Calculations on a two-dimensional structure of hafnium sulfide HfS2 with DFT (LDA) yield a calculated smallest direct gap of 1.838 eV.
With DFT-HSE06, we obtain for a two-dimensional structure of Cd2AsI a calculated smallest direct gap of 1.016 eV.
With DFT-HSE06, we obtain for the strontium titanium oxide SrTiO3 in Amm2 a calculated smallest direct gap of 4.033 eV. Experiment gives SrTiO3 (cubic perovskite, Pm-3m) a smallest direct gap of 3.75 eV.
Calculations on the silver copper iodide Ag3CuI4 in P-43m (biaxial ε_∥ = +0.8%, (110) plane) with DFT-r2SCAN yield a calculated smallest direct gap of 1.499 eV.